[RPBE ΔSCF on r2SCAN+rVV10 geometries] bare RuAl (110) substrate, surface Ru atom (bonded to 6 Al and 4 Ru, and to Ge and Cl of the adsorbate; 0.2 Å above the adsorbate-free surface's top heavy atom) beside reacted GeCl4 (split into ClGe (on Ru) and 3 × Cl (on Al and Ru)), coverage 1.00 × 10¹⁴ cm⁻² (remark: its lab check passed, but had no case like this; its calibration, in a metal, may not carry over; other products may be lower): Ru 3d5/2 XPS peak position on a Fermi-referenced binding-energy scale calibrated with one measured line = 279.00 eV
[RPBE ΔSCF on r2SCAN+rVV10 geometries] Ru(0001) (clean surface), surface Ru atom (bonded to 9 Ru, and to Ti and Br of the adsorbate; level with the adsorbate-free surface's top heavy atom; one of 4 alike) beside intact adsorbed TiBr4, coverage 0.99 × 10¹⁴ cm⁻² (remark: its lab check passed, but had no case like this; partly dissociated, with a bond stretched by over 18%): Ru 3d5/2 XPS peak position on a Fermi-referenced binding-energy scale calibrated with one measured line = 279.76 eV, ΔBE(Ru 3d5/2) vs. the substrate peak = -0.24 eV
[r2SCAN ΔSCF on r2SCAN+rVV10 geometries] α-cristobalite SiO2(101) with 4.9 single silanols per nm², Ru atom (in C7H5O2Ru; bonded to 7 C, and to O of the surface) of the adsorbed product of the step O-H* + RuCpEt(CO)2 → O-Ru(C5H5)(CO)2* + C2H6, coverage 0.61 per nm² (remark: its lab check passed, but had no case like this; its calibration, in a metal, may not carry over; the product may have lower forms; less sure for a transition metal in a compound): ruthenium 3d5/2 ionisation energy referred to the adsorbate-free surface's vacuum level after calibration against a single measured line = 288.46 eV